First-principles data

monoclinic P21/c ZrO₂, in-plane lattice fixed to the polar phase's (001) plane at 0% biaxial strain, most stable orientation of this phase
functional: HSE06 on r2SCAN+rVV10 geometries
remark: not checked against measurements
highest filled level relative to the polar Pca21 film's (aligned at the anions): -0.09 eV
lowest empty level relative to the polar Pca21 film's (aligned at the anions): -0.29 eV

monoclinic P21/c ZrO₂ doped with 6.25% Ge on the cation sites, in-plane lattice fixed to the polar phase's (111) plane at -1% biaxial strain, most stable orientation of this phase, one Zr₃₀Ge₂O₆₄ special quasirandom structure
functional: HSE06 on r2SCAN+rVV10 geometries
remark: not checked against measurements; the monoclinic phase is strongly distorted
highest filled level relative to the polar Pca21 film's (aligned at the anions): -0.16 eV
lowest empty level relative to the polar Pca21 film's (aligned at the anions): -0.01 eV

P21/c ZrO₂ with 6.25% of the cations replaced by Gd, charge-balanced by O vacancies at 1.56% site concentration, in-plane lattice fixed to the polar phase's (001) plane at -3% biaxial strain, most stable orientation of this phase, one Zr₃₀Gd₂O₆₃ special quasirandom structure
functional: HSE06 on r2SCAN+rVV10 geometries
remark: not checked against measurements; the monoclinic phase is strongly distorted; 4f levels left out
highest filled level relative to the polar Pca21 film's (aligned at the anions): -0.14 eV
lowest empty level relative to the polar Pca21 film's (aligned at the anions): -0.09 eV

P42/nmc-phase HfO₂ (tetragonal), in-plane lattice fixed to the polar phase's (101) plane at +2% biaxial strain, most stable orientation of this phase
functional: HSE06 on r2SCAN+rVV10 geometries
remark: not checked against measurements; the tetragonal cell is distorted, and is tetragonal only on average
highest filled level relative to the polar Pca21 film's (aligned at the anions): -0.22 eV
lowest empty level relative to the polar Pca21 film's (aligned at the anions): 0.07 eV